Simulation summary

r²SCAN run on Zr2MoReN4 [Pmn21] finished: calculated bandgap = 0.00 eV
r²SCAN run on CuZr2O5 [Cc] finished: calculated bandgap = 0.67 eV
r2SCANh run on NaTa3O6 [Immm] finished: calculated bandgap = 0.20 eV
r²SCAN run on Ta3Be12C10 [P4/mmm] finished: calculated bandgap = 0.00 eV
r2SCAN+rVV10 run on TaNF2 [Pbca] finished: calculated bandgap = 2.72 eV
r²SCAN run on Nb4Ge3 [C2/m] finished: calculated bandgap = 0.00 eV
r²SCAN run on NaSr7Ti4V4N16 [Cm], treated as non-magnetic finished: calculated bandgap = 0.00 eV
r²SCAN run on Al7C [P321] finished: calculated bandgap = 0.00 eV
HSE06 run on Th3Ni3Bi4 [P4/nmm] finished: calculated bandgap = 0.00 eV
r2SCAN+U run on ZnFeInO4 [P4/mmm] finished: calculated bandgap = 1.54 eV
r²SCAN run on Li4AgO3 [Pmmm] finished: calculated bandgap = 0.59 eV
r²SCAN run on SrLa2ZnO5 [P4/ncc] finished: calculated bandgap = 3.99 eV
HSE06 run on BaMn2BiAs [I4mm] finished: calculated bandgap = 0.81 eV
HSE06 run on KAl23O34 [Amm2] finished: calculated bandgap = 3.86 eV
r2SCAN+rVV10 run on InSiS [R3m] finished: calculated bandgap = 1.14 eV
HSE06 run on Tc2ZnSi3 [Amm2] finished: calculated bandgap = 0.80 eV
r²SCAN run on W4B [Pmmn] finished: calculated bandgap = 0.00 eV
r²SCAN run on FeNb11O12 [I4/mmm] finished: calculated bandgap = 0.00 eV
r2SCAN+U run on molybdenum(III) oxide (Mo2O3) [P63/mcm] finished: calculated bandgap = 2.15 eV
HSE06 run on CaB2H8 [C222] finished: calculated bandgap = 1.49 eV
HSE06 run on Y3MoN5 [Pnma] finished: calculated bandgap = 2.26 eV
r²SCAN run on Au5B3O12 [Pccm], treated as non-magnetic finished: calculated bandgap = 0.00 eV
HSE06 run on K2Si2O5·3H2O [R32] finished: calculated bandgap = 6.24 eV
r2SCANh run on Li5GaS4 [P21/m] finished: calculated bandgap = 4.01 eV